| crystal | space group | method | result |
|---|---|---|---|
| tetragonal IrRh₃Ca₂Si₄ | P-4m2 | r2SCAN | magnitude of CQ(Ir) 357 MHz; highest zero-field quadrupole resonance frequency of the Ir nuclei 178 MHz |
| KHg(HF2)F4 | P-1 | r2SCAN | magnitude of CQ(Hg) 129 MHz; highest zero-field quadrupole resonance frequency of the Hg nuclei 65.5 MHz; electric field gradient Vzz at H 0.61 ×10²¹ V/m²; magnitude of CQ(H) 0.042 MHz; highest zero-field quadrupole resonance frequency of the H nuclei 0.034 MHz |
| NiRuRhPt | I-4m2 | r2SCAN | magnitude of CQ(Ru) 6.81 MHz; highest zero-field quadrupole resonance frequency of the Ru nuclei 2.04 MHz; electric field gradient Vzz at Pt 1.99 ×10²¹ V/m²; asymmetry parameter of the electric field gradient at Pt 0.07 |
| rhombohedral OsCaF₆ | R-3 | r2SCAN | magnitude of CQ(Os) 920 MHz; highest zero-field quadrupole resonance frequency of the Os nuclei 466 MHz |
| tetragonal InCs₉O₄ | I4/mcm | r2SCAN+rVV10 | magnitude of CQ(O) 3.64 MHz; highest zero-field quadrupole resonance frequency of the O nuclei 1.09 MHz |
| rhombohedral GaZnAuMg | R3m | r2SCAN | magnitude of CQ(Au) 266 MHz; highest zero-field quadrupole resonance frequency of the Au nuclei 133 MHz |
| triclinic OsCdAc₂O₈ | P-1 | r2SCAN | magnitude of CQ(Os) 210 MHz; highest zero-field quadrupole resonance frequency of the Os nuclei 115 MHz |
| hexagonal SnIrMg₂ | P6₃/mmc | r2SCAN | magnitude of CQ(Ir) 114 MHz; highest zero-field quadrupole resonance frequency of the Ir nuclei 56.8 MHz |
| orthorhombic InIrMg | Fddd | r2SCAN | magnitude of CQ(Ir) 645 MHz; highest zero-field quadrupole resonance frequency of the Ir nuclei 330 MHz |
| tetragonal OsKP | P4/nmm | r2SCAN+rVV10 | magnitude of CQ(Os) 517 MHz; highest zero-field quadrupole resonance frequency of the Os nuclei 258 MHz |
| NiIrGe2 | Pmn21 | r2SCAN | magnitude of CQ(Ir) 285 MHz; highest zero-field quadrupole resonance frequency of the Ir nuclei 143 MHz |
| Y3PtAu2In3 | P-62m | r2SCAN | magnitude of CQ(Au) 346 MHz; highest zero-field quadrupole resonance frequency of the Au nuclei 173 MHz |
| monoclinic Hg₂CuRb₃F₉ | C2/m | r2SCAN+U | magnitude of CQ(Hg) 91.9 MHz; highest zero-field quadrupole resonance frequency of the Hg nuclei 46.6 MHz |
| tetragonal HgTi | P4/mmm | r2SCAN | magnitude of CQ(Hg) 233 MHz; highest zero-field quadrupole resonance frequency of the Hg nuclei 116 MHz |
| Cs3KHg2Cl8 | P-3m1 | r2SCAN+rVV10 | magnitude of CQ(Hg) 195 MHz; highest zero-field quadrupole resonance frequency of the Hg nuclei 97.4 MHz |
| PdAu2Zn6 | Immm | r2SCAN | magnitude of CQ(Au) 191 MHz; highest zero-field quadrupole resonance frequency of the Au nuclei 96.1 MHz |
| orthorhombic Ir₂NiSe₅ | Cmcm | r2SCAN+rVV10 | magnitude of CQ(Ir) 207 MHz; highest zero-field quadrupole resonance frequency of the Ir nuclei 103 MHz |
| Ir2HfAl | P4/mmm | r2SCAN | magnitude of CQ(Hf) 703 MHz; highest zero-field quadrupole resonance frequency of the Hf nuclei 151 MHz |
| tetragonal IrNi₃Hf₂Si₄ | P-4m2 | r2SCAN | magnitude of CQ(Ir) 187 MHz; highest zero-field quadrupole resonance frequency of the Ir nuclei 93.4 MHz |
| rhombohedral AuCa₂O₂Cl | R-3m | r2SCAN | magnitude of CQ(Au) 596 MHz; highest zero-field quadrupole resonance frequency of the Au nuclei 298 MHz |
| tetragonal WOsLiO₆ | P4₂nm | r2SCAN | magnitude of CQ(Os) 127 MHz; highest zero-field quadrupole resonance frequency of the Os nuclei 64.1 MHz; asymmetry parameter of the electric field gradient at W 0.28 |
| hexagonal Sn₃Pd₂IrMg₃ | P-62m | r2SCAN | magnitude of CQ(Ir) 307 MHz; highest zero-field quadrupole resonance frequency of the Ir nuclei 154 MHz; electric field gradient Vzz at Pd 0.02 ×10²¹ V/m² |
| cubic Ir₄Ca₃Si₄ | I-43m | r2SCAN | magnitude of CQ(Ir) 141 MHz; highest zero-field quadrupole resonance frequency of the Ir nuclei 70.5 MHz |
| rhombohedral IrBaSi₂ | R-3m | r2SCAN | magnitude of CQ(Ir) 493 MHz; highest zero-field quadrupole resonance frequency of the Ir nuclei 247 MHz |
| tetragonal Al₃Ga₄AuCa₂ | P-4m2 | r2SCAN | magnitude of CQ(Au) 117 MHz; highest zero-field quadrupole resonance frequency of the Au nuclei 58.5 MHz |
| monoclinic HgAgTlBr₄ | P2₁/m | r2SCAN+rVV10 | magnitude of CQ(Hg) 308 MHz; highest zero-field quadrupole resonance frequency of the Hg nuclei 168 MHz |
| Cs2Hg2P2Se6 | C2/m | r2SCAN+rVV10 | magnitude of CQ(Hg) 438 MHz; highest zero-field quadrupole resonance frequency of the Hg nuclei 219 MHz |
| LaNbSi | I4/mmm | r2SCAN | magnitude of CQ(Nb) 37.3 MHz; highest zero-field quadrupole resonance frequency of the Nb nuclei 5.89 MHz |
| orthorhombic AuCu₃Pd₂ | Cmmm | r2SCAN | magnitude of CQ(Au) 161 MHz; highest zero-field quadrupole resonance frequency of the Au nuclei 80.6 MHz |
| tetragonal CuIrMg₂ | P4/mmm | r2SCAN | magnitude of CQ(Ir) 138 MHz; highest zero-field quadrupole resonance frequency of the Ir nuclei 68.9 MHz |
| tetragonal IrCs₂I₂Cl₄ | I4/mmm | r2SCAN+rVV10 | magnitude of CQ(Ir) 356 MHz; highest zero-field quadrupole resonance frequency of the Ir nuclei 178 MHz |
| monoclinic HgRbSiTe₃ | C2/m | r2SCAN+rVV10 | magnitude of CQ(Hg) 436 MHz; highest zero-field quadrupole resonance frequency of the Hg nuclei 220 MHz |